DFT results

| Formula | Symmetry | System | Functional | Remark | Result | observed |
|---|---|---|---|---|---|---|
| CrSbS4 | C2/m, #12 | - | r2SCAN+rVV10 | - | rms displacement at 298 K (Cr, a) 0.100 Å; rms displacement at 298 K (Cr, b) 0.075 Å; rms displacement at 298 K (Cr, c) 0.072 Å; rms displacement at 298 K (Sb, a) 0.110 Å; rms displacement at 298 K (Sb, b) 0.072 Å; rms displacement at 298 K (Sb, c) 0.075 Å | - |
| WMoS4 | P-6m2 | holes | r2SCAN + spin-orbit coupling | The undoped crystal's own electrons and holes change the coefficient by 10 μV/K or more up to 10¹⁸ per cm³ at 900 K, and the second set's often at heavier doping and lower temperature too. Those values hang on the gap, and on giving electrons and holes the same relaxation time. r2SCAN usually makes a gap too narrow. HSE06 gives these bands a gap of 1.34 eV | highest power factor over relaxation time (300 K) 3.6 ×10¹⁰ W/(m K² s); highest power factor over relaxation time (600 K) 11 ×10¹⁰ W/(m K² s); highest power factor over relaxation time (900 K) 22 ×10¹⁰ W/(m K² s) | - |
| Pt2Al3 | P-3m1, #164 | - | r2SCAN meta-GGA | - | plasma energy (a) 6.1 eV; plasma energy (c) 4.3 eV | - |
| MoTeO6 | R-3 | electrons | HSE06 + spin-orbit coupling | - | Seebeck coefficient at 600 K (doping 1e+18 per cm³) -630 μV/K; Seebeck coefficient at 600 K (doping 1e+19 per cm³) -433 μV/K; Seebeck coefficient at 600 K (doping 1e+20 per cm³) -241 μV/K; Seebeck coefficient at 600 K (doping 1e+21 per cm³) -90 μV/K | - |
| PdPt2F9 | C2, #5 | - | r2SCAN meta-GGA | - | vibrational free energy (50 K) 50 meV/atom; vibrational free energy (100 K) 47 meV/atom; vibrational free energy (200 K) 32 meV/atom; vibrational free energy (298 K) 8 meV/atom; vibrational free energy (600 K) -104 meV/atom; vibrational free energy (1000 K) -309 meV/atom | - |
| PrPt3B | P4mm | - | HSE06 hybrid DFT | - | undoped conductivity over relaxation time (300 K) 340 ×10¹⁸ per Ω m s; undoped conductivity over relaxation time (600 K) 340 ×10¹⁸ per Ω m s; undoped conductivity over relaxation time (900 K) 340 ×10¹⁸ per Ω m s | - |
| Ag2HgGeTe3S | Cm, #8 | - | r2SCAN+rVV10 and r2SCAN | signs depend on the cell's orientation | piezoelectric stress coefficient (e11) -0.85 C/m²; piezoelectric stress coefficient (e12) 0.29 C/m²; piezoelectric stress coefficient (e13) -0.05 C/m²; piezoelectric stress coefficient (e15) 0.11 C/m²; piezoelectric stress coefficient (e24) -0.11 C/m²; piezoelectric stress coefficient (e26) -0.06 C/m² | - |
| orthorhombic LaYO3 | Pnma | - | r2SCAN meta-GGA | - | static dielectric constant 39.8 | LaYO3 (Pnma): static permittivity = 29 (film, La2O3 and Y2O3 combined 1:1) |